Simulation summary

| formula | space group | theory | ħω_p [eV] | rms electron group velocity at EF [×10⁵ m/s] | electrical resistivity times electron MFP [×10⁻¹⁶ Ω m²] | minimum plasma frequency [eV] | maximum plasma energy ħω_p [eV] | ρ0λ along the best axis [×10⁻¹⁶ Ω m²] |
|---|---|---|---|---|---|---|---|---|
| NbMo8 | No. 139 | r2SCAN | 7.35 | 8.17 | 7.78 | 7.20 | 7.66 | 7.18 |
| BaSrIn2 | P4/mmm | r2SCAN | 4.52 | 7.65 | 18.9 | 3.20 | 5.06 | 14.8 |
| CrTi3S8 | R-3m | r2SCAN+rVV10 | 2.27 | 3.47 | 35.0 | 1.12 | 2.66 | 26.4 |
| NbTe3 | Cmcm | r2SCAN+rVV10 | 3.13 | 4.92 | 25.6 | 1.50 | 4.42 | 13.3 |
| Mg5FeRh6 | No. 71 | r2SCAN | 4.50 | 4.85 | 12.6 | 4.33 | 4.75 | 11.1 |
| La3YGe2 | Immm | r2SCAN | 2.38 | 3.16 | 28.5 | 1.13 | 2.82 | 20.4 |
| MgZr4In | No. 65 | r2SCAN | 3.37 | 3.47 | 16.2 | 2.46 | 3.76 | 12.6 |
| CaLaPd4Si4 | P4/mmm | r2SCAN | 4.76 | 5.44 | 12.5 | 4.55 | 5.16 | 12.0 |
| HfCuGe | No. 194 | r2SCAN | 4.32 | 5.96 | 15.9 | 3.59 | 5.49 | 10.4 |
| Ca3Zn4Ga4 | No. 71 | r2SCAN | 5.04 | 7.04 | 14.5 | 3.57 | 6.28 | 10.1 |
| Ca8PtZn2 | C2/m | r2SCAN | 2.67 | 2.85 | 21.8 | 2.52 | 2.83 | 18.9 |
| CaMg8 | I4/mmm | r2SCAN | 5.64 | 8.11 | 13.2 | 5.39 | 6.12 | 11.5 |